First-principles data

Al$_{2}$B$_{4}$N$_{3}$P$_{3}$ (space group No. 38) | LAK | reciprocal of the direction-averaged inverse hole effective mass: 0.669 mₑ
K$_{3}$TeF (space group No. 221), -1.2% biaxial strain in the (001) plane | DFT-PBEsol | theoretical density: 3.134 g/cm^3 | mean nearest-neighbour distance: 2.803 Å | shortest center-to-vertex distance in the F coordination polyhedron: 2.580 Å | largest F–ligand distance in the first coordination shell: 2.626 Å | out-of-plane strain ε$_{⊥}$ for the (001) orientation: 0.585 %
GeSi$_{4}$C$_{5}$ (space group No. 156), on the lattice of SnSi4C5 | DFT-r2SCAN | calculated bandgap energy: 1.87 eV
ZrHfO$_{4}$ (space group No. 7), +0.5% biaxial strain in the (100) plane | DFT-PBE | unit cell dimension a: 5.060 Å | lattice constant b: 5.321 Å | c-axis lattice parameter: 5.130 Å | theoretical density: 8.025 g/cm^3 | mean nearest-neighbour distance: 2.070 Å | shortest center-to-vertex distance in the Zr coordination polyhedron: 2.049 Å